At the r2SCAN meta-GGA level, Ca2Cu(AsO4)2·2H2O [P21/c] (remark: the magnetic order is undecided) shows a highest magnetic moment on any atom of 0.72 Bohr magnetons, a magnetisation μ0M of 0.06 T and a FM stabilisation energy against the most favourable competing order of 0.0 meV per magnetic atom.
According to DFT (PBE), ScWC [P4/nmm] has a highest magnetic moment on any atom of 0.06 Bohr magnetons, a magnetisation μ0M of 0.03 T, an abs((N_↑ − N_↓)/(N_↑ + N_↓)) at EF of 41 % and a FM stabilisation energy against the most favourable competing order of 0.7 meV per magnetic atom.
According to r2SCAN meta-GGA, Ag6Mg2Ni3O8 [P2/m] (remark: the magnetic order is undecided) has a highest magnetic moment on any atom of 1.64 Bohr magnetons, a magnetisation μ0M of 0.00 T, an abs((N_↑ − N_↓)/(N_↑ + N_↓)) at EF of 0.0 % and a FM stabilisation energy against the most favourable competing order of -1 meV per magnetic atom.
At the r2SCAN meta-GGA level, La3CrN3 [P63/m] shows a highest magnetic moment on any atom of 1.05 Bohr magnetons, a magnetisation μ0M of 0.00 T, an abs((N_↑ − N_↓)/(N_↑ + N_↓)) at EF of 0.0 % and a FM stabilisation energy against the most favourable competing order of -38 meV per magnetic atom.